First-principles data

PBEsol gives a neutral As vacancy (site 1 of 2) in CdHg4As2I4 (P21) (44-atom cell) a mean outward shift of the defect site's first shell of neighbours of -0.471 Å and a largest shift of a host atom of 1.427 Å.

r2SCAN predicts that neutral Va_In (12-fold site) in IrIn₃ (Cmcm, orthorhombic) (24-atom cell) has a mean outward shift of the defect site's first shell of neighbours of -0.095 Å and a largest shift of a host atom of 0.424 Å.

r2SCAN gives a neutral Co-on-B antisite in TlCoB2O6 (R-3) (30-atom cell) a mean outward shift of the defect site's first shell of neighbours of 0.102 Å and a largest shift of a host atom of 0.342 Å.

r2SCAN predicts that neutral Va_Ca (2-fold site) in Ca₄Ir (Pm-3m, cubic) (40-atom cell) has a mean outward shift of the defect site's first shell of neighbours of -1.007 Å and a largest shift of a host atom of 1.510 Å.